Simulation summary

FeIr2 (space group Cmcm) was studied in r²SCAN, where its stiffness coefficient c11 equals 506 GPa, its stiffness coefficient c12 equals 185 GPa, its stiffness coefficient c13 equals 173 GPa, its stiffness coefficient c22 equals 466 GPa, its stiffness coefficient c23 equals 192 GPa and its stiffness coefficient c33 equals 463 GPa. Ga2SeS2 (space group Imm2) was studied in r²SCAN, where its average Bader volume of Ga equals 13.3 Å³, its average Bader volume of Se equals 32.6 Å³ and its average Bader volume of S equals 27.8 Å³. Within r2SCAN+rVV10, C10H30N4NiO6 (space group P-1) is found to have an a-axis hole mass m_h,a of 9.6 m0. NiAl3 (space group Pnma) was studied in r²SCAN, where its ratio of absorption cross-section to particle volume for a small sphere suspended in water at wavelengths of 400 to 700 nm equals 9.7 μm²/μm³ and its ratio of absorption cross-section to particle volume for a small sphere suspended in water at wavelengths of 700 to 1350 nm equals 3.3 μm²/μm³. Within r2SCAN+rVV10, Sc4Te5S (space group C2/m) is found to have a bulk modulus B of 43 GPa. Within r2SCAN+rVV10, Cs2FeTiS4 (cesium iron titanium sulfide) (space group Fddd) is found to have a cell volume per atom of 30.0 Å³ per atom. Within r²SCAN, NiCuBi (space group P4/nmm) is found to have a L* value of 80, a CIELAB a* of -3, a CIELAB b* of 8 and a CIELAB chroma of 9. Within HSE06, Na2Zn3(SeO3)4·2H2O (space group C2/c) is found to have a calculated smallest direct band-gap energy E_g,dir of 5.71 eV and a calculated band gap in the presence of spin-orbit coupling of 5.52 eV. C12H16Cl2N2Si (space group P-1) was studied in r2SCAN+rVV10, where its band gap pressure coefficient equals -93.8 meV/GPa, its calculated ∂E_g/∂(ln V) equals 1.20 eV, its calculated logarithmic volume derivative of the minimum direct bandgap equals 1.18 eV and its K equals 12.8 GPa. Tl2PbPuCl8 (thallium lead plutonium chloride) (space group P2/m) was studied in r2SCAN+rVV10, where its effective mass of electrons equals 40.00 m0. Hf2SnF11 (hafnium tin fluoride) (space group Ibam) was studied in r²SCAN, where its calculated VBM–CBM gap equals 0.72 eV. Within r2SCAN+U shifted to the HSE06 gap, CdMoF6 (cadmium molybdenum fluoride) (space group R-3) is found to have a refractive index perpendicular to the c axis at 589 nm of 1.61 and a refractive index n_c at 589 nm of 1.63.